Calculated properties

According to PET-MAD-S 1.6 (machine-learned potential), intermetallic HfTi2Ga4 [Immm, No. 71] (at p = 4 GPa) (remark: doubtful: it relaxed to a cell whose proportions differ from the given one's by over 8%) has a volume per atom of 16.1 Å^3/atom.